DFT results

SiCl4 adsorbed on bare Pd(111), coverage 0.95 per nm², intact; r2SCAN+rVV10 (remark: at best metastable, as a reacted form is lower in r2SCAN+rVV10); shortest bond length between an Cl atom of the adsorbate and an Pd atom of the surface 2.42 angstrom; shortest bond length between an Si atom of the adsorbate and an Pd atom of the surface 2.33 angstrom; largest change in Si–Cl bond distance upon adsorption 0.189 angstrom